Al4Ti2C5 [R-3m], neutral Ti vacancy, 33-atom cell, from the pure elements by GGA-PBEsol -> energy of formation 7.98 eV
Heusler Co2MnGa [Fm-3m], Re substituting for Ga, 12.5% Re by r²SCAN (remark: doubtful: the average over energy may be far from the value at the Fermi level itself, and can even change the other way) -> spin polarisation near the Fermi level 18.60 %